NiSi3P4 (I-42m) was studied in r2SCAN+rVV10, where its static dielectric constant equals 19.